Simulation summary

Si on Zn's site next to a vacancy of Zn in wurtzite ZnO [P63mc] (charge +1, spin 1/2, about C1 symmetry, nucleus: Zn with 4 O at 1.94 to 2.00 Å, 2.0 Å from the atom with the most spin, the higher in isotropic coupling's size of 2 such) was studied in PBEsol on HSE06 geometries, where its quadrupole coupling eQVzz/h of ⁶⁷Zn equals 11.8 MHz and its net spin on the atom (in its Voronoi cell) equals 0.015 electrons.